Formula & Case & Method & Remark & Initial-state Cu 2p binding-energy shift from the perfect crystal (mean over 4 atoms 2.7 Å from the defect's centre) [eV] & Initial-state Cu 2p binding-energy shift from the perfect crystal (mean over 3 atoms 3.2 Å from the defect's centre) [eV] & Initial-state Cu 2p binding-energy shift from the perfect crystal (mean over 4 atoms 3.7 Å from the defect's centre) [eV] \\
\hline
cuprite dicopper oxide & V$_{Cu}$–Zn$_{Cu}$, in the q = 0 charge state & r2SCAN & such values missed their lab check, which had only other elements & 0.15 & -0.05 & -0.08 \\